Calculated properties

Crystal & Space group & Case & Functional & Result & lab value \\
\hline
tetragonal MgLaSn$_{2}$ & I$\bar{4}$2m & - & r2SCAN & cell length a 8.369 Å; length of lattice vector c 12.55 Å & - \\
orthorhombic PtSi$_{2}$ & Pnnm & gallium dopant on a silicon site (GaSi), 1/16 substitution & r2SCAN & cell length a 5.674 Å; length of lattice vector b 6.039 Å; length of lattice vector c 2.813 Å; average bond length at the dopant site (6 nearest neighbors) 2.612 Å; volume change per atom 0.549 % & - \\
cubic Ni$_{3}$Si & Pm$\bar{3}$m & - & r2SCAN & cell length a 3.464 Å & a = 3.5 Å (L1_2) \\
Zn6Se5Te & Cm & - & r2SCAN & cell length a 15.06 Å; length of lattice vector b 4.057 Å; length of lattice vector c 9.670 Å & - \\
tetragonal ordered Ge$_{0.4}$Si$_{0.6}$ & I$\bar{4}$m2 & - & r2SCAN & cell length a 3.912 Å; length of lattice vector c 27.64 Å & - \\
hexagonal ZrWN$_{2}$ & P$\bar{6}$m2 & titanium dopant on a zirconium site (TiZr), 1/8 substitution & r2SCAN & cell length a 3.642 Å; length of lattice vector c 4.395 Å; average bond length at the dopant site (5 nearest neighbors) 2.043 Å; volume change per atom -1.433 % & - \\
rhombohedral ScSbSe$_{3}$ & R3m & - & r2SCAN+D3(BJ) & cell length a 3.931 Å; length of lattice vector c 28.43 Å; crystal density 5.284 g/cm³; mean nearest-neighbor separation 2.715 Å; mean interlayer distance 9.477 Å & - \\
Cu2CdSiS4 & Pmn21 & Se substituting for Si, 1 in 4 & HSE06 & cell length a 7.661 Å; length of lattice vector b 6.574 Å; length of lattice vector c 6.329 Å; average bond length at the dopant site (4 nearest neighbors) 2.406 Å; volume change per atom 2.218 % & - \\
tetragonal CoPt$_{2}$Al & P4/mmm & - & PBEsol & cell length a 3.851 Å; length of lattice vector c 3.632 Å & - \\
IrRhIn2 & Fm-3m & Au substituting for Ir, 1 in 8 & r2SCAN & cell length a 6.451 Å; average bond length at the dopant site (8 nearest neighbors) 2.842 Å; volume change per atom 0.993 % & - \\
tetragonal Rh$_{2}$AgGa$_{2}$ & P4/mbm & - & r2SCAN & cell length a 7.125 Å; length of lattice vector c 2.909 Å & - \\
monoclinic TiSn$_{3}$SSe$_{7}$ & Pm & antimony dopant on a selenium site (SbSe) (site 3 of 7), 1/14 substitution & r2SCAN+D3(BJ) & cell length a 6.633 Å; length of lattice vector b 3.808 Å; length of lattice vector c 12.20 Å; volume change per atom 2.767 % & - \\